Within LDA, the LaCu2P2(101) surface [I4/mmm, no. 139] (slab thickness = 11.0 Å) (remark: doubtful: it includes the strain energy of another functional's geometry) is found to have a surface energy of 1.27 J/m2.
the SrMg2Pt(001) surface [Cmcm, no. 63] (slab thickness = 4.1 Å) was studied in PBEsol, where its surface energy equals 0.80 J/m2.
The (010) surface of B3PAsSb [Cm] (8.5 Å film) was studied in PBEsol+D3(BJ) (remark: doubtful: it includes the strain energy of another functional's geometry), where its surface energy equals 2.00 J/m2.
Within HSE06, the Cs2PbCl2Br2(100) surface [I4/mmm, no. 139] (slab thickness = 14.0 Å) is found to have a surface energy of 0.11 J/m2.
Within EAM (force field), the (100) surface of PdAg3 [Pmmn] (11.6 Å film) is found to have a surface energy of 1.03 J/m2.
The (100) surface of TaRh2Zn [I4/mmm] (6.1 Å film) was studied in PET-MAD-S 1.6 (machine-learned potential), where its surface energy equals 2.30 J/m2.
Within PBEsol, the CdAlSbSe(11-20) surface [R3m, no. 160] (slab thickness = 10.8 Å) is found to have a surface energy of 0.46 J/m2.
Within vdW-DF2, the HfNbWC3(11-20) surface [P3m1, no. 156] (slab thickness = 9.5 Å) (remark: doubtful: it includes the strain energy of another functional's geometry) is found to have a surface energy of 2.44 J/m2.
Within HSE06, the SrPtO3(11-20) surface [R-3, no. 148] (slab thickness = 11.1 Å) (remark: doubtful: it includes the strain energy of another functional's geometry) is found to have a surface energy of 1.12 J/m2.
the ordered LiTe0.5S1.5(010) surface [P2_1/c, no. 14] (slab thickness = 11.3 Å) was studied in PBEsol, where its surface energy equals 0.98 J/m2.
Within r²SCAN, the Sr2NiCu(11-20) surface [R3m, no. 160] (slab thickness = 8.3 Å) is found to have a surface energy of 0.72 J/m2.
Within mBEEF, the YTlGeBr6(11-20) surface [P312, no. 149] (slab thickness = 10.8 Å) (remark: doubtful: it includes the strain energy of another functional's geometry) is found to have a surface energy of 0.17 J/m2.
the Mg5Rh4Ga2(001) surface [P-1, no. 2] (slab thickness = 22.4 Å) was studied in LDA (remark: doubtful: it includes the strain energy of another functional's geometry), where its surface energy equals 1.92 J/m2.
Within r²SCAN, the Ni5As(110) surface [C2/m, no. 12] (slab thickness = 8.1 Å) is found to have a surface energy of 1.72 J/m2.
the Rb2KAt3(11-20) surface [P-3m1, no. 164] (slab thickness = 5.2 Å) was studied in HSE06, where its surface energy equals 0.13 J/m2.
the MgY5Sc4(110) surface [P4/mmm, no. 123] (slab thickness = 4.9 Å) was studied in HSE06 (remark: doubtful: it includes the strain energy of another functional's geometry), where its surface energy equals 0.95 J/m2.
Within PBEsol, the CeTi2O6(11-20) surface [P-31m, no. 162] (slab thickness = 5.1 Å) is found to have a surface energy of 0.84 J/m2.
Within r2SCAN+rVV10, the (010) surface of La2PtSn2 [C2/m] (4.6 Å film) (remark: doubtful: it includes the strain energy of another functional's geometry) is found to have a surface energy of 1.23 J/m2.
Within r²SCAN, the (110) surface of Hf2Nb2Zn [I4/mmm] (7.0 Å film) is found to have a surface energy of 2.01 J/m2.
The (100) facet of stishovite (SiO2) (slab thickness = 6.3 Å) was studied in non-SCC DFTB (tight binding), where its surface energy equals 0.87 J/m2. Experimentally, SiO2 (phase not stated) has a mean surface energy of 0.287 J/m² (surface free energy in vacuo).
The (100) surface of La2ScTe2S2 [I4/mmm] (11.9 Å film) was studied in PBEsol, where its surface energy equals 0.53 J/m2.
Within PBEsol, the Ba2Nb2O7(110) surface [C2/m, no. 12] (slab thickness = 18.6 Å) is found to have a surface energy of 0.44 J/m2.
the Ni3Si4(11-20) surface [R-3m, no. 166] (slab thickness = 3.6 Å) was studied in HSE06 (remark: doubtful: it includes the strain energy of another functional's geometry), where its surface energy equals 1.59 J/m2.
Within PET-OMat-S (machine-learned potential), the La5AgZn4(110) surface [P4/mmm, no. 123] (slab thickness = 10.5 Å) (remark: doubtful: the cells may differ in a second way, such as a distortion that only some of them made, so their differences needn't come from the stated change) is found to have a surface energy of 0.64 J/m2.
the Ca3TaN3(001) surface [Cmcm, no. 63] (slab thickness = 10.2 Å) was studied in N12 (remark: doubtful: it includes the strain energy of another functional's geometry), where its surface energy equals 0.74 J/m2.
the La3Co(001) surface [Pnma, no. 62] (slab thickness = 9.7 Å) was studied in r2SCAN+rVV10, where its surface energy equals 1.09 J/m2.
the W5Mo(101) surface [P4/mmm, no. 123] (slab thickness = 12.0 Å) was studied in EAM (force field), where its surface energy equals 2.98 J/m2.
The (001) surface of Ti4In2C [I41/amd] (12.7 Å film) was studied in PET-OMat-S (machine-learned potential), where its surface energy equals 0.93 J/m2.
the K4AgCl5(100) surface [I4, no. 79] (slab thickness = 4.8 Å) was studied in PBEsol+D3 (remark: doubtful: it includes the strain energy of another functional's geometry), where its surface energy equals 0.35 J/m2.
The (010) surface of Ba2BiNbO6 [C2/m] (12.0 Å film) was studied in MACE-MPA-0 (machine-learned potential), where its surface energy equals 0.59 J/m2.
The (010) surface of Pd3Cu2In [Cmmm] (6.2 Å film) was studied in SevenNet-l3i5 (machine-learned potential), where its surface energy equals 0.92 J/m2.
Within HSE06, the RhPdBi4(101) surface [P4/mmm, no. 123] (slab thickness = 7.7 Å) (remark: doubtful: it includes the strain energy of another functional's geometry) is found to have a surface energy of 0.54 J/m2.